Formula & Symmetry & Case & Method & Remark & Result \\
\hline
monoclinic Ba2LaNbO6 & C2/m & gallium-for-niobium substitution (GaNb), 1 in 4 & r²SCAN & - & calculated largest eigenvalue gap in the neighborhood of the Fermi level 3.139 eV; calculated energy of the lowest unoccupied state relative to the highest occupied state 0.000 eV \\
Ti2PtAl3 & Cmmm & neutral Pt vacancy, 36-atom cell, from the pure elements & HSE06 & doubtful: it includes the strain energy of another functional's geometry & E_f 4.14 eV \\
orthorhombic Ba5Au2Ga & Fmmm & copper-for-gold substitution (CuAu), 1 in 8 & HSE06 & - & density of states within about 0.4 eV of the Fermi energy 0.827 states/eV per atom \\
hexagonal MgLa3Bi5 & P6_3/mcm & - & r²SCAN+rVV10 & - & density of states within about 0.4 eV of the Fermi energy 0.549 states/eV per atom \\